Within HSE06 (partly with r2SCAN force constants) + T-matrix and Boltzmann transport, O_i in 3C-SiC (F-43m, no. 216) (with 1 × 10²⁰ cm⁻³ of charge-neutral defects) (remark: the same calculation in r2SCAN missed its lab check; from a small supercell, whose images affect the defect strongly; rough, as an atom is too loosely held to be harmonic) is found to have a kL (T = 300 K, boundary scattering length 20 nm) of 32.8 W/(m·K), a kL (T = 300 K, boundary scattering length 100 nm) of 77.5 W/(m·K) and a kL (T = 300 K, boundary scattering length 1000 nm) of 146 W/(m·K).